Calculated properties

crystal; system; method; remark; infrared intensity (per cell, field normal to the surface) [km/mol]
H–Si(100)(2×1) with one Si–H bond per dimer atom; "band of the antisymmetric Al-C stretch of CH3 bonded to Al (mixed with the rock of CH3 bonded to Al; one mode per cell) at the reacting site after the step Si-H* + AlMe3 → Si-AlMe2* + CH4, cell area 1.2 nm²"; PBEsol; "not checked against measurements; the product may have lower forms"; 0.6